Simulation summary

Stillinger-Weber (force field) run on Cd4HgTe5 (R3m, #160) finished: wavenumber of the lowest-lying optical phonon at the Brillouin zone centre (negative if imaginary) = 26.90 1/cm
MACE-MPA-0 (machine-learned potential) run on PbGeCSi (P3m1) finished: wavenumber of the lowest-lying optical phonon at the Brillouin zone centre (negative if imaginary) = 63.23 1/cm
PET-MAD-S 1.6 (machine-learned potential) run on Cr2CO (P-6m2, #187) finished: wavenumber of the lowest-lying optical phonon at the Brillouin zone centre (negative if imaginary) = 213.3 1/cm
SevenNet-l3i5 (machine-learned potential) run on Sc3InAlN5 (I4mm, #107) finished: wavenumber of the lowest-lying optical phonon at the Brillouin zone centre (negative if imaginary) = -181.6 1/cm
DFT-LDA run on LiAuSn2 (P-3m1, #164) finished: wavenumber of the lowest-lying optical phonon at the Brillouin zone centre (negative if imaginary) = 105.8 1/cm
PET-MAD-S 1.6 (machine-learned potential) run on Ti2SiGe (P21/m, #11) finished: wavenumber of the lowest-lying optical phonon at the Brillouin zone centre (negative if imaginary) = 85.93 1/cm
PET-OMAD-S (machine-learned potential) run on Zr3Ti2VC6 (C2/m, #12) finished: wavenumber of the lowest-lying optical phonon at the Brillouin zone centre (negative if imaginary) = 182.7 1/cm
Stillinger-Weber (force field) run on CdZn4S4Te (R3m, #160) finished: wavenumber of the lowest-lying optical phonon at the Brillouin zone centre (negative if imaginary) = 45.01 1/cm